Simulation summary

[PBE] intermetallic TiWNi₄ (C2/m), -1% biaxial strain parallel to (010): average DOS within approximately ±0.2 eV of the Fermi level = 0.628 states/eV per atom, E_strained − E_unstrained = 2.325 meV/atom, average of the two in-plane principal stresses (tension taken as positive) = -2.761 GPa
[r²SCAN] CsCl-type CoAl, -0.5% biaxial strain parallel to (110): average DOS within approximately ±0.2 eV of the Fermi level = 0.352 states/eV per atom, mean carrier speed at the Fermi energy = 3.285 10⁵ m/s, E_strained − E_unstrained = 0.807 meV/atom, average of the two in-plane principal stresses (tension taken as positive) = -2.311 GPa